DFT results

With r²SCAN+rVV10, we obtain for a 4-layer stack of MoS2 in AbA BcB AbA BcB stacking (sites lettered from the bottom, anions in capitals) a cell parameter a (kept at the isolated-layer value) of 3.171 Å, a ΔV (top vacuum − bottom vacuum) of -54.4 mV and a 2D electric polarization along the upward surface normal of -0.482 pC/m.
With DFT-LDA, we obtain for a vertical heterostructure of bottom WS2 (AbA), middle MoS2 (BcB) and top WS2 (CbC) monolayers (registry given bottom first, anions in caps, strained to a shared lattice constant a) (remark: not checked against measurements) a lattice constant a of 3.127 Å, a ΔV (top vacuum − bottom vacuum) of -83.6 mV and a 2D electric polarization along the upward surface normal of -0.740 pC/m.
With r²SCAN+rVV10, we obtain for untwisted (0°) bilayer InSe under in-plane interlayer translation from AbbA BccB to AbbA CaaC (out-of-plane pressure of 0.5 GPa, stacking labeled bottom to top, anions in uppercase) (remark: not checked against measurements) a cell parameter a (kept at the isolated-layer value) of 4.005 Å, a change in the electrostatic potential step (top vacuum minus bottom vacuum) of 4.9 mV, a switchable vertical polarization in 2D (half the absolute difference in areal dipole density between the two states) of 0.022 pC/m, a sliding barrier ΔE of 24.67 meV per unit cell, an activation energy per unit area for layer sliding of 1.776 meV Å⁻² and a maximum interlayer shear stress of 385 MPa.
Calculations on 2L-ZrSe2 (antiparallel, AbC AcB → AbC BaC sliding) (out-of-plane pressure of 8 GPa, stacking labeled bottom to top, anions in uppercase) with optB86b-vdW (remark: not checked against measurements) yield a cell parameter a (kept at the isolated-layer value) of 3.763 Å, a change in the electrostatic potential step (top vacuum minus bottom vacuum) of -170.2 mV, a switchable vertical polarization in 2D (half the absolute difference in areal dipole density between the two states) of 0.754 pC/m, a C11 component of the monolayer's 2D stiffness tensor of 67.9 N/m and a C12 component of the monolayer's 2D stiffness tensor of 13.0 N/m.
Calculations on a 3-layer stack of WSe2 in AbA BcB AbA stacking (sites lettered from the bottom, anions in capitals) with rev-vdW-DF2 (remark: not checked against measurements) yield a cell parameter a (kept at the isolated-layer value) of 3.299 Å, an interlayer binding energy Eb per interface of 22.40 meV Å⁻², a ΔV (top vacuum − bottom vacuum) of 0.0 mV and a 2D electric polarization along the upward surface normal of 0.000 pC/m.
With r²SCAN+rVV10, we obtain for an α-In2Se3-type In2S3 monolayer (biaxial strain ε = +1%, relaxation started from a polar configuration, tetrahedrally coordinated metal below and octahedrally coordinated metal above) (remark: not checked against measurements) a lattice constant a of 3.908 Å, a thickness between the outermost atomic planes of 6.31 Å, a height of the middle anion above the metals' mean of 0.383 Å, a 2D electric polarization along the upward surface normal of -14.35 pC/m, a step in the planar-averaged electrostatic potential, upper vacuum minus lower of -1.621 V and a mean in-plane 2D stress (positive if tensile) of 1.16 N/m.
With rev-vdW-DF2, we obtain for a 5-layer stack of BN in Ab Ba Cb Bc Cb stacking (stacking listed bottom to top, anions in uppercase) (remark: not checked against measurements) a cell parameter a (kept at the isolated-layer value) of 2.509 Å, an interlayer binding energy Eb per interface of 21.21 meV Å⁻², a ΔV (top vacuum − bottom vacuum) of -142.8 mV and a 2D electric polarization along the upward surface normal of -1.264 pC/m.
Calculations on a stack of α-In2Se3-type Ga2Se3 (fourfold side down), α-In2Se3-type Ga2Se3 (fourfold side down) and α-In2Se3-type Ga2Se3 (fourfold side up) (bottom to top) in AbBcA BcCaB CbAaC stacking (stacking listed bottom to top, anions in uppercase) with rev-vdW-DF2 (remark: not checked against measurements) yield a cell parameter a (kept at the isolated-layer value) of 3.808 Å.